Computed values

Formula; Case; Theory; Remark; Result
bare TiN(100); "surface Ti atom (bonded to 5 N and H, and to Si of the adsorbate; 0.1 Å below the adsorbate-free surface's top heavy atom) beside the adsorbed product of the step Si2H6 → SiH3* + SiH3*, coverage 0.86 per nm²"; RPBE ΔSCF on r2SCAN+rVV10 geometries; "its lab check passed, but had no case like this; its calibration, in a metal, may not carry over; the product may have lower forms"; binding energy of the Ti 2p3/2 photoemission line (zero at the Fermi level, calibrated using one measured line) 454.83 eV
anatase TiO2(101) fluorinated to 5.2 terminal and 5.2 bridging F per nm²; "surface Ti atom (bonded to 2 F and 4 O, and to N of the adsorbate; 1.3 Å below the adsorbate-free surface's top heavy atom) beside intact adsorbed pyridine, adsorbed at an areal density of 0.86/nm²"; HSE06 ΔSCF on r2SCAN+rVV10 geometries; "its lab check passed, but had no case like this; its calibration, in a metal, may not carry over; less sure, as electrons probably drifted into a level that the hole pulls down; less sure for a transition metal in a compound"; E_B(Ti 2p3/2) (adsorbate-free surface E_vac = 0, calibrated to one experimental line) 466.09 eV
clean C54-TiSi2(001); "surface Ti atom (bonded to 8 Si, and to S of the adsorbate; 0.1 Å below the adsorbate-free surface's top heavy atom) beside reacted SF4 (split into S (on Si and Ti), 3 × F (on Ti) and F (on Si and Ti)), adsorbed at an areal density of 0.64/nm²"; RPBE ΔSCF on r2SCAN+rVV10 geometries; "its lab check passed, but had no case like this; the thin slab distorts; the surface is metastable, as it has a lower form; its calibration, in a metal, may not carry over; other products may be lower"; binding energy of the Ti 2p3/2 photoemission line (zero at the Fermi level, calibrated using one measured line) 453.80 eV